| Formula | Case | Method | Remark | Result |
|---|---|---|---|---|
| the aqueous cleavage of the Mo-O bond of MoO2(OH)-OMoO2OH (a cluster model of MoO3) by HF2⁻ | no further explicit waters, etchant at 1 mol/L, a path on which the metal first binds the new group | PBE0-D3(BJ)/SMD//B3LYP-D4 | this method missed its lab check; includes the metal's uptake of water; the metal may hold too few waters; with so few waters the separated reactants lie too high, so the etchant seems too reactive; forms with a further bridge, which can be much lower, were left out | Gibbs free energy of association of the separated reactants into the reactant complex at 25 °C -27.7 kJ mol⁻¹; G$_{rel}$ of the 1st TS (forming Mo–F bond, 25 °C, zero at separated reactants) -9.2 kJ mol⁻¹; Gibbs energy with respect to the infinitely separated reactants of the intermediate with the bond intact and a new group other than water coordinated to the metal at 25 °C -24.2 kJ mol⁻¹; Gibbs energy of the second transition state relative to the separated reactants (Mo-F forms, Mo-O breaks and H transfer, 25 °C) -7.2 kJ/mol; free energy of the product complex with respect to the isolated reactants at 25 °C -28.2 kJ mol⁻¹ |
| hydrolysis of the Cd–S bond in the CdS cluster model Cd(OH)(H$_{2}$O)$_{2}$-SH by H2O in aqueous solution | model with 3 extra explicit waters, bond hydrolysis in pure water | LC-ωPBE-D3(BJ)/SMD//B3LYP-D4 | this method missed its lab check; includes the metal's uptake of water; the metal may hold too few waters | Gibbs free energy of association of the separated reactants into the reactant complex at 25 °C -1.8 kJ mol⁻¹; Gibbs free energy of activation for Cd–S bond cleavage at 25 °C relative to the separated reactants 60.9 kJ mol⁻¹; free energy of the product complex with respect to the isolated reactants at 25 °C 58.4 kJ mol⁻¹ |
| the aqueous cleavage of the Si-Si bond of SiH(SiH3)(OH)-SiH3 (a cluster model of silicon) by water (helped by NH3) | 3 further explicit waters, etchant at 1 mol/L, associative path | r²SCAN-D4/SMD//B3LYP-D4 | this method missed its lab check | Gibbs free energy of association of the separated reactants into the reactant complex at 25 °C 5.2 kJ mol⁻¹; Gibbs energy of activation for TS1 measured from the separated reactants (Si-O formation and H transfer, 25 °C) 40.4 kJ mol⁻¹; relative free energy ΔG of the adduct IM1 at 25 °C (separated reactants taken as zero) 37.8 kJ mol⁻¹; relative Gibbs energy of TS2 (Si-Si cleavage, 25 °C, separated reactants = 0) 51.8 kJ mol⁻¹; G$_{rel}$ of intermediate 2 after bond scission and attachment of a new group to the center (25 °C, reference: separated reactants) 29.2 kJ mol⁻¹; relative Gibbs energy of the third transition state (hydrogen transfer, 25 °C, separated reactants = 0) 24.1 kJ mol⁻¹ |
| Si(OSiH$_{3}$)$_{3}$-OSiH$_{3}$ + OH⁻ + N(CH$_{3}$)$_{4}$⁺ reaction (aqueous, Si-O cleavage, SiO$_{2}$ cluster model) | associative mechanism, 3 additional explicit waters, preformed etchant complex at 1 mol/L | ωB97M-V/SMD//B3LYP-D4 | this method missed its lab check | Gibbs free energy of association of the separated reactants into the reactant complex at 25 °C 32.4 kJ mol⁻¹; G$_{rel}$ of the 1st TS (forming Si–O bond, 25 °C, zero at separated reactants) 49.3 kJ mol⁻¹; Gibbs energy of the addition intermediate at 25 °C measured from the isolated reactants -4.4 kJ mol⁻¹; ΔG‡(TS2) with respect to the separated reactants for Si–O bond scission at 25 °C 24.7 kJ mol⁻¹; free energy of the product complex with respect to the isolated reactants at 25 °C -19.2 kJ mol⁻¹ |
| cleavage of the Si–Si bond in the Si cluster model Si(OH)$_{3}$-SiH$_{2}$SiH$_{3}$ by aqueous OH⁻ | 1 M etchant, 3 more waters treated explicitly, associative channel | r²SCAN-D4/SMD//B3LYP-D4 | this method missed its lab check | Gibbs free energy of association of the separated reactants into the reactant complex at 25 °C -23.8 kJ mol⁻¹; G$_{rel}$ of the 1st TS (forming Si–O bond, 25 °C, zero at separated reactants) 26.8 kJ mol⁻¹; relative free energy ΔG of the adduct IM1 at 25 °C (separated reactants taken as zero) 6.9 kJ mol⁻¹; relative Gibbs energy of TS2 (Si-Si cleavage, 25 °C, separated reactants = 0) 13.8 kJ mol⁻¹; G$_{rel}$ of intermediate 2 after bond scission and attachment of a new group to the center (25 °C, reference: separated reactants) -34.2 kJ mol⁻¹; relative Gibbs energy of the third transition state (hydrogen transfer, 25 °C, separated reactants = 0) -33.5 kJ mol⁻¹ |
| Si-H bond oxidation by ClO⁻ in water (Si cluster model Si(SiH$_{3}$)F$_{2}$-H) | extra explicit H2O: 3, etchant: 1 mol/L, reaction type: multistep oxidation | ωB97M-V/C-PCM//B3LYP-D4 | this method missed its lab check | Gibbs free energy of association of the separated reactants into the reactant complex at 25 °C 21.2 kJ mol⁻¹; Gibbs energy of the addition intermediate at 25 °C measured from the isolated reactants -19.3 kJ mol⁻¹; ΔG of TS2 relative to the separated reactants (H–O formation, Si–H and O–Cl cleavage, 25 °C) 36.8 kJ mol⁻¹; free energy of the product complex with respect to the isolated reactants at 25 °C -429.3 kJ mol⁻¹ |
| cleavage of the Si(OH)$_{2}$-O Si-O bond in ring Si(OH)$_{2}$O(SiH$_{2}$O)$_{2}$ (strained-SiO$_{2}$ cluster model) by H$_{3}$PO$_{4}$ in the presence of H$_{3}$O⁺, in water | associative mechanism, 3 additional explicit waters, preformed etchant complex at 1 mol/L | ωB97M-V/C-PCM//B3LYP-D4 | this method missed its lab check | Gibbs free energy of association of the separated reactants into the reactant complex at 25 °C 41.8 kJ mol⁻¹; G$_{rel}$ of the 1st TS (forming Si–O bond, 25 °C, zero at separated reactants) 72.3 kJ mol⁻¹; relative free energy ΔG of the adduct IM1 at 25 °C (separated reactants taken as zero) 54.5 kJ mol⁻¹; G$_{rel}$ of the 2nd TS (2 H transfers, T = 25 °C, zero at isolated reactants) 75.9 kJ mol⁻¹; G(INT2, adduct) − G(separated reactants) at 25 °C 68.9 kJ mol⁻¹; Gibbs energy ΔG at 25 °C of the third TS referenced to the separated reactants (Si–O bond rupture accompanied by 2 hydrogen transfers) 66.5 kJ mol⁻¹ |
| aqueous cleavage of the Si-H bond of SiF3-H by F⁻ with NH4⁺ | associative mechanism, 3 additional explicit waters, preformed etchant complex at 1 mol/L | r²SCAN-D4/SMD//B3LYP-D4 | this method missed its lab check | Gibbs free energy of association of the separated reactants into the reactant complex at 25 °C 25.8 kJ mol⁻¹; relative free energy ΔG of the adduct IM1 at 25 °C (separated reactants taken as zero) -30.9 kJ mol⁻¹; relative free energy of TS2 at 25 °C (Si-O bond formation, separated reactants taken as zero) -12.8 kJ mol⁻¹; G(INT2, adduct) − G(separated reactants) at 25 °C -18.1 kJ mol⁻¹; Gibbs energy of the third transition state relative to the separated reactants (Si-H breaks and 3 H transfers, 25 °C) 13.8 kJ/mol; free energy of the product complex with respect to the isolated reactants at 25 °C -121.3 kJ mol⁻¹ |
| hydrolysis of the Si–N bond in the silicon nitride cluster model Si(NH$_{2}$)$_{3}$-NH$_{2}$ by water in aqueous solution | 1 extra explicit H2O, pure water, associative mechanism | ωB97M-V/C-PCM//B3LYP-D4 | this method missed its lab check | Gibbs free energy of association of the separated reactants into the reactant complex at 25 °C 17.6 kJ mol⁻¹; free energy of TS1 with respect to the isolated reactants at 25 °C (Si–O formation with 2 H transfers) 95.3 kJ mol⁻¹; Gibbs energy of the addition intermediate at 25 °C measured from the isolated reactants 9.2 kJ mol⁻¹; free energy of the product complex with respect to the isolated reactants at 25 °C -36.7 kJ mol⁻¹ |
| aqueous Ge-O scission with the HF/H$_{3}$O⁺ pair as the etchant (GeF$_{3}$-OGe(OH)$_{3}$ cluster for GeO$_{2}$) | associative mechanism, 3 additional explicit waters, preformed etchant complex at 1 mol/L | ωB97M-V/C-PCM//B3LYP-D4 | this method missed its lab check | Gibbs free energy of association of the separated reactants into the reactant complex at 25 °C 48.5 kJ mol⁻¹ |
| the aqueous cleavage of the Si-O bond of Si(CH2NH2)(OH)2-OSiH3 (a cluster model of a low-k film or a silane's monolayer) by HF | 3 further explicit waters, etchant at 1 mol/L, associative path | LC-ωPBE-D3(BJ)/SMD//B3LYP-D4 | this method missed its lab check | Gibbs free energy of association of the separated reactants into the reactant complex at 25 °C -35.9 kJ mol⁻¹; G$_{rel}$ of the 1st TS (forming Si–F bond, 25 °C, zero at separated reactants) -6.6 kJ mol⁻¹; Gibbs energy of the addition intermediate at 25 °C measured from the isolated reactants -24.1 kJ mol⁻¹; ΔG‡(TS2) with respect to the separated reactants for Si–O bond scission at 25 °C 18.2 kJ mol⁻¹; free energy of the product complex with respect to the isolated reactants at 25 °C -9.3 kJ mol⁻¹ |
| aqueous-phase rupture of the Si–O linkage by the HF/H$_{3}$O⁺ pair in tin silicate modeled as the cluster SiF$_{3}$-OSn(OH)$_{3}$ | associative mechanism, 3 additional explicit waters, preformed etchant complex at 1 mol/L | ωB97M-V/C-PCM//B3LYP-D4 | this method missed its lab check; includes the metal's uptake of water; the metal may hold too few waters; forms with a further bridge, which can be much lower, were left out | Gibbs free energy of association of the separated reactants into the reactant complex at 25 °C -65.6 kJ mol⁻¹; Gibbs energy of activation for TS1 measured from the separated reactants (Si-F formation and H transfer, 25 °C) -40.5 kJ mol⁻¹; relative free energy ΔG of the adduct IM1 at 25 °C (separated reactants taken as zero) -59.9 kJ mol⁻¹; ΔG‡(TS2, H transfer) measured from the separated reactants at 25 °C -37.2 kJ mol⁻¹; G(INT2, adduct) − G(separated reactants) at 25 °C -52.7 kJ mol⁻¹; relative Gibbs energy of the third transition state (Si-O bond formation, 25 °C, separated reactants = 0) -47.0 kJ mol⁻¹ |